Calculated properties

| Formula | Case | Method | Remark | Result |
|---|---|---|---|---|
| hydroxyl-covered (0001) face of alpha-Al₂O₃ with 15.3 bridged OH groups/nm² | band of the O-H stretch of hydrogen-bonded OH bonded to two Al (one mode per cell) at the reacting site after the step O-H* + RuCp2 → O-Ru(C5H5)* + CpH, 1.4 nm² per periodic cell | DFT-PBEsol | not checked against measurements; the product may have lower forms; rough, from few k-points | in-plane infrared intensity Ix + Iy per cell 750 km/mol |
| (101) surface of α-cristobalite SiO₂ with 4.9 Q³ silanols/nm² | band of the O-H stretch of weakly hydrogen-bonded OH bonded to Si (2 modes per cell) at the reacting site before the step O-HfCl3* + N2H4 → O-HfCl2(NHNH2)* + HCl (earlier: HfCl4 binds at O-H and loses Cl as HCl), 1.6 nm² per periodic cell | r²SCAN+rVV10 | not checked against measurements | IR intensity per cell with the field normal to the surface 82 km/mol |
| a-Si₃N₄ with NH₂ and NH surface densities of 4.3 and 4.3 nm⁻² | band of the rock of NH2 bonded to Si (the lower in wavenumber of 2 such; one mode per cell) at the reacting site after the step N-H* + Hf(NMe2)4 → N-Hf(NMe2)3* + HNMe2, 1.2 nm² per periodic cell | DFT-PBEsol | not checked against measurements; one small patch, and a learned potential made the glass; the product may have lower forms | IR intensity per cell with the field normal to the surface 0.9 km/mol |
| TiN(111) terminated by a full O layer in the next N positions, with H bound to one O in three | band of the O-H stretch of OH bonded to three Ti (3 modes per cell) at the reacting site before the step O-H* + MoO2Cl2 → O-MoO2Cl* + HCl, 0.9 nm² per periodic cell | r²SCAN+rVV10 | not checked against measurements; an idealized termination | IR intensity per cell with the field normal to the surface 130 km/mol |
| bare Ru(0001) surface | band of the bend of CH bonded to two C and Ru (mixed with the C-C stretch of CH bonded to two C and Ru; the 5th highest in wavenumber of 7 such; one mode per cell) at the reacting site after the step RuCp2 → Ru(C5H5)* + C5H5*, 1.0 nm² per periodic cell | rev-vdW-DF2 | not checked against measurements; the product may have lower forms | IR intensity per cell with the field normal to the surface 0.0 km/mol |
| clean p(2×2)-reconstructed Si(100) surface with asymmetric dimers | band of the symmetric Hf-Cl stretch of Cl bonded to Hf (one mode per cell) at the reacting site after the step HfCl3* → HfCl2* + Cl* (earlier: HfCl4 dissociates at its bond to Cl), 1.2 nm² per periodic cell | r²SCAN+rVV10 | not checked against measurements; the product may have lower forms | IR intensity per cell with the field normal to the surface 7.2 km/mol |
| Ge(111) with each topmost Ge atom capped by a single H | band of the symmetric Mo-O stretch of O bonded to Mo (one mode per cell) at the reacting site after the step Ge-H* + MoO2Cl2 → Ge-MoO2Cl* + HCl, 1.2 nm² per periodic cell | DFT-PBEsol | not checked against measurements; the product may have lower forms | IR intensity per cell with the field normal to the surface 21 km/mol |
| hydroxylated monoclinic HfO₂(1̄11) with terminal and bridging OH densities of 2.3 and 2.3 nm⁻² respectively | band of the Hf-O stretch of OH bonded to Hf (one mode per cell) at the reacting site before the step O-H* + O-MoO2Cl* → (O)2MoO2* + HCl (earlier: MoO2Cl2 binds at O-H and loses Cl as HCl), 1.3 nm² per periodic cell | rev-vdW-DF2 | not checked against measurements; other bonds also changed, which the equation doesn't show | IR intensity per cell with the field normal to the surface 1.5 km/mol |
| bare Cu(110) surface | band of the rock of CH3 bonded to Si (mixed with the antisymmetric Si-C stretch of CH3 bonded to Si; the lower in wavenumber of 2 such; 4 modes per cell) at the reacting site after the step SiMe3(NMe2) → SiMe3* + NMe2*, 1.1 nm² per periodic cell | DFT-PBEsol | not checked against measurements; the product may have lower forms | IR intensity per cell with the field normal to the surface 1.3 km/mol |
| hydroxylated wurtzite ZnO(0001) surface at a bridging OH coverage of 5.6 nm⁻² | band of the bend of OH bonded to Hf and Zn (the higher in wavenumber of 2 such; one mode per cell) at the reacting site after the step O-H* + HfCl4 → O-HfCl3* + HCl, 1.1 nm² per periodic cell | r²SCAN+rVV10 | not checked against measurements; the slab has an unscreened polarization field; the product may have lower forms | IR intensity per cell with the field normal to the surface 25 km/mol |
| bare h-La₂O₃(0001) | band of the Mo-Cl stretch of Cl bonded to Mo (mixed with the La-O stretch of O bonded to La and Mo; one mode per cell) at the reacting site after the step MoO2Cl2 → MoO2Cl* + Cl*, 1.2 nm² per periodic cell | DFT-PBEsol | not checked against measurements; the product may have lower forms; rough, from few k-points | in-plane infrared intensity Ix + Iy per cell 0.0 km/mol |
| Si₀.₅Ge₀.₅(100) bearing OH at the Si end and H at the Ge end of each dimer, zigzagging along the dimer row | band of the Ge-H stretch of GeH bonded to Ge and two Si (one mode per cell) at the reacting site after the step O-H* + MoO2Cl2 → O-MoO2Cl* + HCl, 1.2 nm² per periodic cell | rev-vdW-DF2 | not checked against measurements; one random arrangement of the alloy; the product may have lower forms | IR intensity per cell with the field normal to the surface 16 km/mol |
| bare Mo(110) | band of the skeletal bend at C bonded to two C, Mo and N (mixed with the symmetric Mo-N stretch of NH bonded to C and two Mo; the 3rd highest in wavenumber of 3 such; one mode per cell) at the reacting site after the step aniline → NHPh* + H* (aniline dissociates at a bond to H), 1.1 nm² cell | r²SCAN+rVV10 | not checked against measurements; the product may have lower forms | IR intensity per cell with the field normal to the surface 0.5 km/mol |
| amorphous InGaZnO₄ with a surface OH density of 6.9 nm⁻² | band of the O-H stretch of hydrogen-bonded OH bonded to Ga and In (one mode per cell) at the reacting site after the step O-H* + O-MoO2Cl* → (O)2MoO2* + HCl (earlier: MoO2Cl2 binds at O-H and loses Cl as HCl), 1.2 nm² per periodic cell | r²SCAN+rVV10 | not checked against measurements; one small patch, and a learned potential made the glass; the product may have lower forms | IR intensity per cell with the field normal to the surface 39 km/mol |